compound; symmetry; system; observed; functional; calculated smallest direct gap [eV]
CaGa4O7; C2/c; +1.5% uniaxial strain along [010]; -; HSE06; 4.374
B3 BeTe; -; -1.2% uniaxial strain parallel to [110]; unstrained BeTe (zinc blende, F-43m): smallest direct gap 4.1 eV (300 K, optical reflection); M08-SO; 6.360